1. stannic oxide (SnO2) (space group C2/m), element: O, temperature: 1200, vacancies: 2: PET-MAD, by classical dynamics (remark: an upper limit) log₁₀ O-ion conductivity (or upper bound) at 1200 K with 2% O vacancies from MD with a universal interatomic potential -2.40 S/cm